Computed values

| compound | space group | method | shear modulus G [GPa] | modulus of elasticity [GPa] |
|---|---|---|---|---|
| Pd2Sc7Te2 | Imm2, orthorhombic | DFT-r2SCAN | 34 | 89 |
| Mo2FeAgO8 | P2/c, monoclinic | r2SCAN+rVV10 | 42 | 112 |
| AgCa2Si2 | C2/m, monoclinic | DFT-r2SCAN | 41 | 100 |
| Be3Rh4Ti | P4/mmm, tetragonal | DFT-r2SCAN | 104 | 271 |
| Zn4Mg8Sr | I4/mmm, tetragonal | DFT-r2SCAN | 32 | 77 |
| CuEu2H6 | Fm-3m, cubic | DFT-r2SCAN | 41 | 100 |
| Pt7Mn3 | C2/m, monoclinic | DFT-r2SCAN | 85 | 224 |
| Sn2CuSb3 | Cc, monoclinic | r2SCAN+rVV10 | 24 | 63 |
| IrTi12Zr3Ba16O48 | R3m, rhombohedral | DFT-r2SCAN | 86 | 212 |
| YSc2Mg2 | I4/mmm | DFT-PBEsol | 20 | 52 |
| CdTa16C8As7 | P-6m2, hexagonal | DFT-r2SCAN | 130 | 328 |
| V3Ta2Si | P63/mmc, hexagonal | DFT-r2SCAN | 77 | 205 |